First-principles data

| compound | space group | case | functional | remark | result |
|---|---|---|---|---|---|
| Al6 Ca1 Cu6 | C2/m | neutral vacancy on the aluminum sublattice (site 3 of 3), 26-atom supercell | GGA-PBEsol | - | mean density of states in a window of roughly ±0.4 eV centred on EF 0.358 states/eV per atom |
| Cu2 Mg1 S1 Si1 Te3 | Cm | - | HSE06 hybrid DFT | doubtful | me* 0.20 m0 |
| S7 Se1 V1 W3 | P3m1 | neutral vacancy on the sulfur sublattice (site 6 of 7), 36-atom supercell | PBEsol+DMFT | - | long-time d-shell moment in the paramagnet (maximum over sites) 0.490 μ_B; largest instantaneous d-shell magnetic moment 1.818 μ_B |
| Mn7 P4 | P-6m2 | neutral vacancy on the manganese sublattice (11-fold site), 33-atom supercell | GGA-PBEsol | - | mean density of states in a window of roughly ±0.4 eV centred on EF 0.872 states/eV per atom; DOS spin polarization near EF 0.52 %; total magnetic moment per cell 33.54 μ_B; largest on-site spin moment 3.454 μ_B |
| Ca2Cu4GeAs3 | P-4m2 | - | r2SCAN+D3(BJ) | - | mean density of states in a window of roughly ±0.4 eV centred on EF 0.264 states/eV per atom |
| KLi2F3 | I4/mmm | neutral F vacancy (4-fold site), 54-atom cell | LC-ωPBE | - | computed width of the largest electronic gap close to EF 7.248 eV; computed ε(lowest unoccupied) − ε(highest occupied) 7.093 eV; total magnetic moment per cell 1 μ_B; largest on-site spin moment 0.019 μ_B |
| B2 Se1 Ti5 | I4/mcm | neutral interstitial hydrogen, 32-atom supercell | TASK | - | mean density of states in a window of roughly ±0.4 eV centred on EF 0.877 states/eV per atom |
| PtNi2 | Cmcm | (010) surface, 11.0 Å film | r2SCAN meta-GGA | - | magnetic moment per atom 0.71 μ_B/atom |